Simulation summary

compound, space group, method, reflectance at a wavelength of 450 nm [%], reflectance at a wavelength of 550 nm [%], reflectance at a wavelength of 633 nm [%], reflectance at a wavelength of 650 nm [%]
Sc7Rh2Te2, Imm2, DFT-r2SCAN, 39, 38, 45, 45
CaLaCu2Ge4, Amm2, DFT-r2SCAN, 48, 49, 53, 53
Y4MgGa3, P4/mmm, DFT-r2SCAN, 58, 60, 59, 59
CaAg4ZnIn2, R-3m, DFT-r2SCAN, 73, 67, 68, 69
YCuGa2Al, I-4m2, DFT-r2SCAN, 53, 51, 56, 58
YMg15, P-6m2, DFT-r2SCAN, 82, 83, 84, 85
Fe2CoB2, P4/mbm, DFT-r2SCAN, 51, 51, 53, 53
Mg3Ir, P63/mmc, DFT-r2SCAN, 57, 59, 54, 54